According to HSE06, the (0 1 0) surface of Mg₂Cd₂ZnS₅ (No. 8) (4.0 Å thick layer) has an electron affinity (EA) of 3.2 eV.
According to LDA, the (0 1 0) surface of Li₃Tl₂Br₅ (No. 12) (6.3 Å thick layer) has an electron affinity (EA) of 3.1 eV.
At the r2SCAN level, the (010) surface of Ga4N2PAs (Cm) (5.3 Å film) shows an electron affinity (EA) of 4.4 eV.
According to r2SCAN, the (0 0 1) surface of alpha-Na₃SbS₄ (10.8 Å thick layer) has an electron affinity (EA) of 3.9 eV.
According to GAM, the (112̄0) surface of BeZn₄S₅ (No. 160) (3.7 Å thick layer) has an electron affinity (EA) of 3.0 eV.
According to r2SCAN, the (1 0 0) surface of perovskite YRuO₃ (5.8 Å thick layer) has an electron affinity (EA) of 4.1 eV.
At the HSE06 level, the (0001) surface of CsMo₃S₃ (No. 176) (8.8 Å thick layer) shows an electron affinity (EA) of 3.9 eV.
According to r2SCAN, the (1 1 0) surface of NaSrAs (No. 216) (7.6 Å thick layer) has an electron affinity (EA) of 2.6 eV.
At the HSE06 level, a two-dimensional structure of PtSe₂ shows an electron affinity (EA) of 4.1 eV.
At the HSE06 level, a (100)-oriented film of Ba₂MgAsSb (thickness: approx. 10 Å, indexing: ordered cell, substitution: Sr for outermost Ba) shows an electron affinity (EA) of 2.7 eV.
According to PBEsol, the (1 0 1) surface of BaMgAsH (No. 129) (11.9 Å thick layer) has an electron affinity (EA) of 3.3 eV.
At the EV93 level, a neutral Se vacancy in a sheet of In2SeS (32-atom cell) (remark: doubtful) shows an electron affinity (EA) of 4.0 eV.